First-principles data

hafnon (hafnium silicate), H at an interstitial site adjacent to N substituting for O, charge -1, spin 1/2, about C1 symmetry, nucleus: O with 1 Si at 1.61 Å and 2 Hf at 2.18 to 2.19 Å, 2.19 Å from the atom with the most spin by r2SCAN on HSE06 geometries (remark: this charge is never the stable one) → net unpaired spin inside the atomic Voronoi polyhedron 0.033 electrons
gas-phase dissociative electron attachment e⁻ + SiH3(OMe) → SiH3⁻ + OCH3 by CCSD(T)//ωB97X-D3(BJ) (remark: not checked against measurements) → thermochemical reaction threshold ΔE(0 K) 3.36 eV
the transition state for diffusion of O into the Co/Si-terminated CoSi(100) surface, 1.3 O atoms/nm², between its most stable site up to 2.15 Å deep and that 2.15 to 4.3 Å deep by rev-vdW-DF2 → max. host atom displacement 0.66 Å, elastic energy of the host crystal 1.91 eV
ZrO2 in the amorphous state, reaction Zr-O + H2O → Zr-OH + H-O of one molecule with one Zr-O bond, representative scissile bond of 2.02 Å, attacked Zr center 7-fold coordinated by O, departing O 3-fold by Zr, angled 107° and 145° from that bond by PBE0-D3(BJ) on r2SCAN+rVV10 geometries (remark: barely checked against measurements; a learned potential made the glass; other bonds change too; probably about 0.2 eV too low, to judge by coupled cluster on molecules; the search is unsure in glasses with a metal; includes the molecule's move from another atom, where it may react more easily; the attacked bond doesn't fully break) → barrier height from the molecule's lowest-energy configuration adjacent to the bond 0.78 eV
clean (0001) facet of Ru, reaction HfCp(NMe2)3 → C11H22HfN3* + H* (by C-H scission; HfCp(NMe2)3 = (cyclopentadienyl)tris(dimethylamido)hafnium) at a full inhibitor layer of butanethiol (bound by BuSH → C4H9S* + ½ H2; 5.7 per nm²), less one molecule per cell,, 1.57 nm² supercell by r2SCAN+rVV10 (remark: not checked against measurements; a product has no bond to the surface, and might desorb) → reaction energy with the products still adsorbed, referenced to the separated reactants 0.36 eV
Rh(110) slab with a single F-for-Rh substitution at 4.0 Å depth by RPBE on rescaled rev-vdW-DF2 geometries (remark: the same calculation in rev-vdW-DF2 missed its lab check on pure metals) → substitutional formation energy E_f (μ_F from gaseous HF minus 1/2 H2, μ_Rh from bulk solid Rh) 3.80 eV, segregation energy relative to the equivalent site 5.2 Å below the surface (negative if this site is favored) 0.03 eV
AlSc [#221], O_{i} migration, O surrounded by 1 Al and 2 Sc at the rate-determining saddle point for three-dimensional diffusion by DFT-r2SCAN → partial charge on oxygen from Bader analysis -1.58 e, O Bader volume 13.0 Å^3
tungsten cluster (n = 4) on a bare alpha-phase MoO3(010) substrate, most stable cluster geometry obtained, surface reaction not included by HSE06+D3(BJ)//r2SCAN+rVV10 (remark: the same calculation in r2SCAN+rVV10 missed its lab check; an atom lies within the surface; a larger cell may hold a lower, longer shape; rests on an intact structure that is metastable against reacting with the surface; the program warned about an electronic state) → binding energy per atom relative to isolated adatoms (positive = bound) -0.43 eV, cohesive energy per atom of the adsorbed cluster, including its bonding to the surface, vs. free atoms (positive = bound) 6.89 eV, energy required to break up into separate 2- and 2-atom clusters on the surface 1.53 eV